Calculated properties

| Crystal | Case | Method | Remark | Result |
|---|---|---|---|---|
| fragmentation of CaH into calcium and hydrogen atoms in the vapor phase | - | PBE0-D3(BJ)//ωB97X-D3(BJ) | not checked against measurements | BDE at 0 K 1.79 eV |
| heavily Ge-doped ZnO (P6₃mc) at a doping level of 8.8×10²⁰ cm⁻³ (2.08% of Zn replaced) | periodic array of neutral dopants, at the undoped r2SCAN lattice, no spin-orbit coupling | HSE06 on r2SCAN geometries | not checked against measurements | band velocity renormalization v/v_undoped at the Fermi surface (corrected for Brillouin-zone folding) 1.03; retained spectral weight (unfolded band, Fermi surface) 92 %; Ge contribution to the band at the Fermi level 2.5 %; replaced-atom character of the undoped band at the Fermi surface 0.9 % |
| glassy HfF4 | reaction HfBr* + 3 F* → Hf vacancy + HfF3Br(g) at a top Hf atom (originally bonded to 6 F), 1.39 nm² cell | HSE06-D3(BJ)//r2SCAN+rVV10 | not checked against measurements; one site of one small amorphous model | desorption energy of the etching product 2.77 eV |
| hydroxylated wurtzite ZnO(0001) with 5.6×10¹⁴ cm⁻² bridging OH groups | reaction O-H* + SiH2Cl2 → O-SiH2Cl* + HCl (first ligand exchange), 1.08 nm² cell | r2SCAN+rVV10 | the polar slab has an unscreened field; the saddle covers only part of the step | Bader charge on the reacting H atom in the transition state 0.60 e; Bader charge on the reacting Si atom in the transition state 2.96 e; Bader charge on the reacting Cl atom in the transition state -0.74 e |
| cyclic adsorbate cyclo[CCCH2CH2CHCHCH2CH] on a Ru(0001) slab | - | rev-vdW-DF2 | this method missed its lab check | formation energy ΔE_f with respect to gaseous CH4 and H2 6.36 eV |
| bare monoclinic ZrO2(-111) | reaction Hf(NMe2)3* → Hf(NMe2)2* + NMe2* (further dissociation; following Hf(NMe2)4 → Hf(NMe2)3* + NMe2*; the grafted Hf is bonded to three O of the surface), 1.33 nm² cell | ωB97M-V//r2SCAN+rVV10 | not checked against measurements | activation energy E_a 1.56 eV; ΔE‡_rev 0.20 eV |
| fluorinated HfO2(-111) (monoclinic, rearranged, with F) following O → 2 F substitution at 4.6 sites/nm² | removal of one surface atom as HfF4(g), 1.31 nm² cell | rev-vdW-DF2//r2SCAN+rVV10 | not checked against measurements; a rebuilt layer, which a real surface needn't reach; an upper bound | energy required for removal at the least strongly held site found, any ligands being taken from the surface 2.34 eV |
| reaction OH* → H* + O* on Si-terminated tetragonal MoSi2(112) precovered with 14.5 O per nm² | 1.24 nm² cell | harmonic transition-state theory on optB88-vdW//rev-vdW-DF2 | the same calculation in rev-vdW-DF2 missed its lab check on clean surfaces' barriers; the surface itself rearranges; the layer rearranges into a lower form than its reference; the layer has a lower arrangement that the search missed; counts from the reactant's rearranged layer; the top may be too high, as its layer is in a higher form than the reactant's; may include a further rebuilding of the surface | log10 k_fwd (s⁻¹) at 200 °C 0.4; log10 k_fwd (s⁻¹) at 300 °C 2.5; log10 k_fwd (s⁻¹) at 400 °C 4.0 |
| transition state of the gas-phase ligand exchange Cu(Me-amd) + SiH3N(CH3)2 → Cu(N(CH3)2) + SiH3N(C(CH3)(NCH3))(CH3) | singlet path, step 1 of 2; Me-amd: N,N'-dimethylacetamidinate | ωB97X-D3(BJ) | - | magnitude of ν_imag 233 cm⁻¹; length of the additional Cu-Si bond between the two reactants 2.59 angstrom; Mayer bond order of the additional Cu–Si bond between the two reactants 0.12; Hirshfeld charge of the first reactant fragment 0.27 e |
| gas-phase dissociative electron attachment e⁻ + Mo(CO)3(CNMe) → Mo(CO)2(CNMe)⁻ + CO | CNMe: methyl isocyanide | ωB97M-V//ωB97X-D3(BJ) | not checked against measurements | thermochemical threshold E_th(0 K) 0.95 eV |
| SiH2OC(CH3)(CHC(CH3)(O)) adsorbed on Ni(111) | - | RPBE//rev-vdW-DF2 | the same calculation in rev-vdW-DF2 missed its lab check; some starts fell apart, so it may be short-lived | formation energy referenced to gas-phase CH4, H2O, SiH4 and H2 5.82 eV |
| dissociative ionization of gas-phase SeO2Br by electron impact to give SeOBr⁺ + O + 2e⁻ | - | r2SCAN-D4//ωB97X-D3(BJ) | not checked against measurements | thermochemical threshold E_th(0 K) 12.06 eV |
| a-Al2O3 slab with 7.2 surface OH per nm² | reaction GeH4 → GeH3* + H*, 1.11 nm² cell | HSE06-D3(BJ)//r2SCAN+rVV10 | r2SCAN+rVV10 missed its lab check on barriers; one patch of a glass that a learned potential made; the slab has a lower form | TS energy relative to separated reactants 0.94 eV |
| bixbyite indium(III) oxide | N_O-Ge_In complex, charge +3, spin 1/2, on the In site with 6 O at a mean 2.19 Å, about C1 symmetry, nucleus: Ge with 4 O at 1.84 to 1.93 Å and 1 N at 1.87 Å, part of the defect, 1.87 Å from the atom with the most spin | PBEsol on HSE06 geometries | the isotropic part lacks core polarization | isotropic hyperfine coupling A_iso of the ⁷³Ge nucleus 18.1 MHz; uniaxial part (A∥ − A_iso)/2 of the Ge-73 hyperfine tensor 0.41 MHz |
| La-doped wurtzite GaN with La on 41.7% of cation sites | stress-free, one quasi-random Ga28La20N48 cell, single domain | GGA-PBEsol | the same calculation in r2SCAN+rVV10 missed its lab check; uncertain, as one strain is very soft | piezoelectric strain coefficient d33 23.0 pm/V; piezoelectric strain coefficient d31 -14.0 pm/V; piezoelectric strain coefficient d15 -20.4 pm/V |
| heavily titanium-doped SnO2 (P42/mnm) with 3.12% tin-site substitution (8.6×10²⁰ cm⁻³) | periodic array of neutral dopants, at the undoped r2SCAN lattice, no spin-orbit coupling | HSE06 on r2SCAN geometries | not checked against measurements | doping-induced valence band edge shift (aligned at the host cores) 0.034 eV; valence-band-edge spectral weight after doping 98 %; projection of the VBM state onto Ti 0.0 %; energy shift of the bottom of the conduction band on doping, with the cores of the host atoms lined up 0.107 eV; spectral weight retained by the conduction band edge 97 %; percentage contribution of titanium to the conduction band minimum (CBM) 0.5 % |
| diamond cubic silicon | vanadium at an interstitial site, net spin 3 μB at charge +2 and 4 μB at charge +1 | HSE | this level is far from its measurements | mass-weighted structural difference ΔQ = (Σ m_i ΔR_i²)^½ between charge states +2 and +1 0.38 amu^½ Å; maximum displacement of any atom between the q = +2 and q = +1 geometries 0.01 angstrom |
| arsenic diffusion along the Σ5 (310)[001] symmetric tilt grain boundary in fcc copper | - | r²SCAN | this method missed its lab check | Q = E_f + E_m along [001] (E_f = 0 if no defect must form) 0.91 eV; Q = E_f + E_m along [1-30] (E_f = 0 if no defect must form) 1.19 eV; activation energy difference relative to bulk diffusion, along the easiest direction -0.73 eV; activation energy of the triple product sδD_gb minus that of bulk diffusion (easiest direction) -1.39 eV |
| C2H4⁺ + Ni(CO)2 + 2e⁻ fragmentation channel of gas-phase Ni(C2H4)(CO)2 under electron impact | - | PBE0-D3(BJ)//ωB97X-D3(BJ) | not checked against measurements | thermochemical threshold E_th(0 K) 11.67 eV |
| thermal ALD of Mo3Si on Si-terminated Mo3Si(110) using MoBr4 and then SiH4 | doses: 10 Pa for 2 s then 100 Pa for 10 s, with 5 s purges | a mean-field microkinetic model on optB88-vdW//rev-vdW-DF2 (worse than guessing on published processes) | this model missed its lab check; growth from the precursor alone may be false; some by-products' volatility is assumed; self-limited growth, off the film's composition; the amount may depend on the film's assumed reach | net Mo loading per cycle at T = 200 °C 11 atoms/nm²; net Si loading per cycle at T = 200 °C 21 atoms/nm²; net Mo loading per cycle at T = 300 °C 20 atoms/nm²; net Si loading per cycle at T = 300 °C 40 atoms/nm²; net Mo loading per cycle at T = 400 °C 21 atoms/nm²; net Si loading per cycle at T = 400 °C 41 atoms/nm² |
| surface reaction HCOOH_ads → HCOO_ads + H_ads on Mo(110) with 10.7 × 10¹⁴ cm⁻² of preadsorbed O | 1.12 nm² cell | harmonic transition-state theory on rev-vdW-DF2 | this method missed its lab check on clean surfaces' barriers; the layer has a lower arrangement that the search missed; counts from the reactant's rearranged layer; the top may be too high, as its layer is in a higher form than the reactant's; any barrier to entering the layer is left out | log10 of the unblocked reaction probability per gas-surface encounter at 300 °C (no blocking by the layer) -2.5 |
| metal-insulator-metal stack of monoclinic (010) HfO2 with (001) TiN electrodes | O atom (bonded to 1 Ti at 2.02 Å and 2 Hf at 2.02 to 2.09 Å; 2.7 Å from the defect's centre; 2.0 Å into the monoclinic HfO2(010) from the electrode's outer plane) at C on O's site (2.2 Å into the monoclinic HfO2(010) from the electrode's outer plane) in a stack | LAK ΔSCF on r2SCAN geometries | atoms' shifts narrowly missed their lab check; one small model of the interface; the stack has a lower, rebuilt form; includes a wider rearrangement of the stack | O 1s CLS vs. the same atom with the defect absent -1.21 eV |
| first intermediate in the aqueous oxidation of the Ge-Si bond of Ge(SiH3)(OH)2-SiH3 (a cluster model of SiGe) by H2O2 with H3O⁺ | 3 further explicit waters, etchant at 1 mol/L, its parts already together, multistep oxidation; at this point: with the bond whole | ωB97M-V/SMD//B3LYP-D4 | - | WBI of the Ge–Si bond to the leaving group 0.84; IAO atomic charge at the Ge centre 0.73 e; q_IAO(leaving Si) 0.65 e |
| interstitial H near the interface of Si0.75Ge0.25 on Si(001) with the Si0.75Ge0.25 coherently strained | 4.1 Å into the Si from interface 1, bonded to 2 Si at charge +1, bonded to 1 Si at charge -1 | TASK | one site in one model; a metastable level in HSE06; its depth differs with its charge; the same calculation in HSE06 missed its lab check | +1/0 trap level above the Si0.75Ge0.25 valence band edge 0.47 eV |